orthorhombic Br5HIZr2 in Amm2 (species: H2, start: crystal) was studied in optB86b-vdW, where its theoretical gravimetric H2 release capacity equals 0.14 %. Within r²SCAN, tetragonal CdGe2S4 in I-4 is found to have an optical dielectric constant calculated with r2SCAN of 7.89. Th2C7 in P-3m1 was studied in r²SCAN, where its ω_max(Γ) without LO-TO splitting equals 1620 cm^-1, its wavenumber of the softest optical phonon equals 71 cm^-1 and its root mean square phonon frequency ω_rms equals 836 cm^-1. Within r²SCAN+rVV10 with independent particles and HSE06's gap, where absorption reaches 1 per μm, NaNbTe2 in P63/mmc (gap: HSE06, wavelength: 1064, thickness: 500) (remark: by direct transitions alone, 0.34 eV above the indirect gap) is found to have a photon energy at α = 1 × 10⁴ cm⁻¹ of 1.15 eV. cubic K2O6TiW in Fm-3m was studied in r²SCAN+rVV10, where its density equals 5.69 g/cc, its energy relative to competing phases equals 2 meV/atom and its cohesive energy E_c equals 5.92 eV/atom. Within r²SCAN, of the electrons alone, at long wavelengths, RbTl2GaF6 in Fm-3m is found to have a refractive index of 1.640 and a n_max − n_min of 0.000. Within r²SCAN, rhombohedral AlO4ScZn in R3m is found to have a static dielectric constant of 12.6. Within rev-vdW-DF2, monoclinic ordered GaI0.5Cl3.5 in C2 is found to have a ΔE_f of -1.00 eV/atom. monoclinic AsNb3O16Y4 in C2 was studied in r²SCAN+rVV10, where its average volume per atom equals 12.1 Å³/atom. Within r²SCAN, monoclinic AlBa2NdO5 in P21 (remark: 4f levels left out) is found to have a calculated band gap of 4.46 eV. cubic ordered Cs0.5K0.5Br in Fm-3m was studied in r²SCAN+rVV10, where its average volume per atom equals 35.2 Å³/atom. trigonal Bi2Pb5S8 in P-3m1 was studied in r²SCAN+rVV10, where its ΔE_f equals -0.58 eV/atom.